DFT results

- outward diffusion of B at the Nb(110) surface, 1.6 B atoms/nm², from its most stable site up to 2.15 Å deep to that on the surface: BEEF-vdW on rescaled rev-vdW-DF2 geometries (remark: not checked against measurements) overall barrier (without zero-point energy) 0.96 eV
- α-cristobalite SiO2(101) at a single-silanol coverage of 4.9 groups/nm², etch step (*NH)2(*O)SiF + HF(g) + NH3(g) → (*NH)2SiF2 + *OH + NH3(g) (HF breaking the Si-O back bond, with NH3 as the proton's relay; NH in place of two of the site's O neighbours), periodic slab with a lateral area of 1.63 nm²: rev-vdW-DF2//r²SCAN+rVV10 (remark: r2SCAN+rVV10 missed its lab check on barriers; a better way to the gas may need less; a higher saddle may lie on the way; a proton is already shared or passed in the adsorbed state; the products lie above the transition state; the saddle covers only a later part of the step) overall barrier (largest rise from any state to a later one, desorption included) 1.81 eV
- β-phase Si3N4(0001) at coverages of 6.0 NH2 nm⁻² and 6.0 NH nm⁻², reaction N-H* + Zr(OMe)4 → N-Zr(OMe)3* + MeOH (first ligand exchange), periodic cell with a 1.50 nm² cross section: rev-vdW-DF2//r²SCAN+rVV10 (remark: r2SCAN+rVV10 missed its lab check on barriers; the path ends above the lowest product, and the step's own rise may be far lower) overall barrier (largest rise from any state to a later one, desorption included) 1.30 eV
- H-covered Ge(001)-2×1, reaction SiH3(g) + H* → SiH4(g) (abstraction by a radical) at a surface Ge atom, 2.56 nm² slab cell: rev-vdW-DF2//r²SCAN+rVV10 (remark: r2SCAN+rVV10 missed its lab check on barriers; no saddle was found) overall barrier (largest rise from any state to a later one, desorption included) 0.22 eV